In the lab, Ta0.5Nb0.5 (alloy, Im-3m) shows a resistivity of 16.66 μΩ cm (300 K, drawn wire). Within PBEsol, ordered Ta₀.₅Nb₀.₅ [Pm3̄m, #221] is found to have a ρ(300 K) of 14.0 μΩ cm.

When Zn (P63/mmc) is measured, the resistivity is 6 μΩ cm (hexagonal, 298 K). hcp Zn was studied in PBEsol, where its ρ(300 K) equals 5.6 μΩ cm.